First-principles data

BiO6PtSb in #163 | r2SCAN | bulk modulus K: 154 GPa
HfCrGa5 in P4/mmm | r2SCAN | bulk modulus K: 97 GPa
MnSe6V3 in #146 | r2SCAN | bulk modulus K: 79 GPa
Ti2Pd2InGa in P-6m2 | r2SCAN | bulk modulus K: 138 GPa